Simulation summary

At the DFT-LDA level, antipolar orthorhombic (Pbca) Hf0.5Zr0.5O2 with Al on 6.25% of the cation sites and compensating vacancies on 1.56% of the O sites (clamped to the polar phase's (111) plane at -3% biaxial strain, in its own lowest orientation, one quasi-random Hf15Zr15Al2O63 cell) (remark: not checked against measurements) shows a shortest edge length of the pseudo-cubic unit cell of 4.910 Å, an intermediate pseudocubic lattice parameter of 4.964 Å and a max(a<sub>pc</sub>, b<sub>pc</sub>, c<sub>pc</sub>) of 5.122 Å.
According to r2SCAN+rVV10, tetragonal (P42/nmc) Hf<sub>0.5</sub>Zr<sub>0.5</sub>O<sub>2</sub> co-doped with Al on 3.12% and Ga on 3.12% of the cation sites, with compensating vacancies on 1.56% of the O sites (zero pressure, one Hf<sub>15</sub>Zr<sub>15</sub>AlGaO<sub>63</sub> SQS) (remark: not checked against measurements) has a shortest edge length of the pseudo-cubic unit cell of 5.054 Å, an intermediate pseudocubic lattice parameter of 5.057 Å and a max(a<sub>pc</sub>, b<sub>pc</sub>, c<sub>pc</sub>) of 5.184 Å.
According to DFT-LDA, antipolar Pbca-HfO<sub>2</sub> with 3.12% of the host cations replaced by calcium and 1.56% of the oxygen sites left vacant to compensate (epitaxially strained to the (001) plane of the polar phase at -3% biaxial strain, in its own lowest-energy orientation, single Hf<sub>31</sub>CaO<sub>63</sub> SQS) (remark: not checked against measurements) has a shortest edge length of the pseudo-cubic unit cell of 4.831 Å, an intermediate pseudocubic lattice parameter of 5.030 Å and a max(a<sub>pc</sub>, b<sub>pc</sub>, c<sub>pc</sub>) of 5.231 Å.
At the HSE06 hybrid DFT level, tetragonal (P42/nmc) Hf0.5Zr0.5O2 with Sc on 6.25% of the cation sites and F on 3.12% of the anion sites (stress-free, one quasi-random Hf15Zr15Sc2O62F2 cell) (remark: not checked against measurements) shows a shortest edge length of the pseudo-cubic unit cell of 5.072 Å, an intermediate pseudocubic lattice parameter of 5.074 Å and a max(a<sub>pc</sub>, b<sub>pc</sub>, c<sub>pc</sub>) of 5.201 Å.
At the DFT-LDA level, Hf<sub>0.5</sub>Zr<sub>0.5</sub>O<sub>2</sub>:Gd,Ga (P21/c monoclinic), Gd on 6.25% and Ga on 6.25% of cation sites, compensating vacancies on 3.12% of O sites (zero pressure, one Hf<sub>14</sub>Zr<sub>14</sub>Gd<sub>2</sub>Ga<sub>2</sub>O<sub>62</sub> SQS) (remark: not checked against measurements) shows a shortest edge length of the pseudo-cubic unit cell of 5.091 Å, an intermediate pseudocubic lattice parameter of 5.135 Å and a max(a<sub>pc</sub>, b<sub>pc</sub>, c<sub>pc</sub>) of 5.247 Å.
According to r2SCAN meta-GGA, tetragonal (P42/nmc) Hf0.5Zr0.5O2 with Se on 3.12% of the anion sites (zero pressure, one Hf<sub>16</sub>Zr<sub>16</sub>O<sub>62</sub>Se<sub>2</sub> SQS) (remark: not checked against measurements; the tetragonal cell is distorted, and is tetragonal only on average) has a shortest edge length of the pseudo-cubic unit cell of 5.132 Å, an intermediate pseudocubic lattice parameter of 5.154 Å and a max(a<sub>pc</sub>, b<sub>pc</sub>, c<sub>pc</sub>) of 5.311 Å.
According to r2SCAN meta-GGA, aluminum and niobium co-doped HfO<sub>2</sub>, monoclinic P21/c polymorph, 3.12% and 3.12% of cation sites respectively (zero pressure, one Hf<sub>30</sub>AlNbO<sub>64</sub> SQS) (remark: not checked against measurements) has a shortest edge length of the pseudo-cubic unit cell of 5.100 Å, an intermediate pseudocubic lattice parameter of 5.154 Å and a max(a<sub>pc</sub>, b<sub>pc</sub>, c<sub>pc</sub>) of 5.296 Å.
According to DFT (PBEsol), tetragonal (P42/nmc) ZrO2 with C on 3.12% of the cation sites (stress-free, one quasi-random Zr31CO64 cell) (remark: not checked against measurements) has a shortest edge length of the pseudo-cubic unit cell of 5.074 Å, an intermediate pseudocubic lattice parameter of 5.074 Å and a max(a<sub>pc</sub>, b<sub>pc</sub>, c<sub>pc</sub>) of 5.170 Å.
According to DFT-LDA, the tetragonal (P42/nmc) phase of Hf<sub>0.5</sub>Zr<sub>0.5</sub>O<sub>2</sub> doped with Er on 6.25% of cation sites, with 1.56% of the O sites vacant for charge compensation (epitaxially strained to the (001) plane of the polar phase at -2% biaxial strain, in its own lowest-energy orientation, single Hf<sub>15</sub>Zr<sub>15</sub>Er<sub>2</sub>O<sub>63</sub> SQS) (remark: not checked against measurements) has a shortest edge length of the pseudo-cubic unit cell of 4.911 Å, an intermediate pseudocubic lattice parameter of 5.072 Å and a max(a<sub>pc</sub>, b<sub>pc</sub>, c<sub>pc</sub>) of 5.102 Å.
At the DFT-LDA level, monoclinic (P21/c) HfO2 with Ga on 9.38% of the cation sites and P on 9.38% of the cation sites (stress-free, one quasi-random Hf26Ga3P3O64 cell) (remark: not checked against measurements) shows a shortest edge length of the pseudo-cubic unit cell of 5.035 Å, an intermediate pseudocubic lattice parameter of 5.117 Å and a max(a<sub>pc</sub>, b<sub>pc</sub>, c<sub>pc</sub>) of 5.278 Å.
According to r2SCAN+rVV10, polar Pca2₁ Hf<sub>0.5</sub>Zr<sub>0.5</sub>O<sub>2</sub> containing Gd on 6.25% of cation sites together with compensating O-site vacancies on 1.56% of O sites (epitaxially strained to the (111) plane of the polar phase at -2% biaxial strain, in its own lowest-energy orientation, single Hf<sub>15</sub>Zr<sub>15</sub>Gd<sub>2</sub>O<sub>63</sub> SQS) (remark: not checked against measurements) has a shortest edge length of the pseudo-cubic unit cell of 5.036 Å, an intermediate pseudocubic lattice parameter of 5.065 Å and a max(a<sub>pc</sub>, b<sub>pc</sub>, c<sub>pc</sub>) of 5.218 Å.
According to r2SCAN+rVV10, the tetragonal (P42/nmc) phase of Hf<sub>0.5</sub>Zr<sub>0.5</sub>O<sub>2</sub> doped with Ca on 6.25% of cation sites, with 3.12% of the O sites vacant for charge compensation (epitaxially strained to the (001) plane of the polar phase at +2% biaxial strain, in its own lowest-energy orientation, single Hf<sub>15</sub>Zr<sub>15</sub>Ca<sub>2</sub>O<sub>62</sub> SQS) (remark: not checked against measurements; the tetragonal cell is distorted, and is tetragonal only on average) has a shortest edge length of the pseudo-cubic unit cell of 5.041 Å, an intermediate pseudocubic lattice parameter of 5.146 Å and a max(a<sub>pc</sub>, b<sub>pc</sub>, c<sub>pc</sub>) of 5.362 Å.